Computed values

HSE06 hybrid DFT run on chalcopyrite MgGeAs₂ finished: computed Eg^dir = 1.51 eV, computed fundamental gap including spin–orbit effects = 1.45 eV
r2SCAN+U run on ScTiVO₄ (P4₁22) finished: bulk modulus K = 177 GPa
HSE06 hybrid DFT run on Ag₃P₁₁ (Cm) finished: computed band gap = 1.44 eV
r2SCAN+U run on Cu2NiTeO6 (I212121) finished: ρ = 6.24 g/cc, decomposition energy (negative if stable) = 15 meV/atom
DFT (PBEsol) run on Sm₂Co₂Ga (Immm) finished: energy to promote an f electron to empty band states (Hubbard-I limit) = 4.7 eV
r2SCAN+rVV10 run on CsLi2Sb (Pmmn) finished: ρ = 3.56 g/cc, decomposition energy (negative if stable) = -25 meV/atom, crystal binding energy relative to isolated atoms = 2.41 eV per atom
the RPA on formation and cohesion (on r2SCAN's orbitals) run on CaAgAs (P-62m) finished: atomisation energy per atom within the random phase approximation (RPA) = 3.21 eV per atom
r2SCAN meta-GGA run on SrPd₂As₂(103) surface (I4/mmm) finished: γ_surf = 0.62 J/m²
r2SCAN+rVV10 run on SmHfF₇ (P2₁) finished: shear modulus = 30 GPa, Young's modulus = 68 GPa
r2SCAN meta-GGA run on Pt₂HfSi (Cmcm) finished: formation energy per atom = -1.10 eV per atom
r2SCAN+DMFT at 600 K with a fixed double counting run on Fe₂Co₃Al (P3̄m1), double counting: fixed, bands: r2scan, kelvin: 600 finished: relative DMFT spectral weight of the magnetic ions at the poorer gap edge (taken as 0 for no gap or a gap set by a wide band) = 0.00 %
r2SCAN meta-GGA run on CuRuO₄(331) surface (Cmmm) finished: workfunction = 6.25 eV
r2SCAN+rVV10 run on SbAsS₃(001) surface (Pnma) finished: γ_surf = 0.19 J/m²
r2SCAN+U+rVV10 run on NiP4O11 (P21/c) finished: formation energy per atom = -2.19 eV per atom
r2SCAN+rVV10 run on emplectite BiCuS₂ finished: ρ = 6.48 g/cc, decomposition energy (negative if stable) = -4 meV/atom, crystal binding energy relative to isolated atoms = 3.56 eV per atom [observed: density 6.38 g/cm³ (emplectite)]
r2SCAN+rVV10 run on Sn3Se4 (Pbam) finished: formation energy per atom = -0.43 eV per atom